With PBEsol, we obtain for Sc5Co4Sn [P4/mmm] a lowest optical phonon frequency at Γ (imaginary shown as negative) of 51.69 cm-1.

Calculations on the (110) surface of Ti3Se [I-4] (14.2 Å film) with PBEsol yield a specific surface energy of 1.69 J m⁻².

With LDA, we obtain for the (001) surface of BaSO4 [Pnma] (7.1 Å film) an electron affinity (EA) of 0.99 eV.

With r2SCAN, we obtain for a (112̄0)-oriented CoNiCu₄ surface [R3̄m] (3.8 Å film) (remark: doubtful) a vacuum work function of 4.54 eV.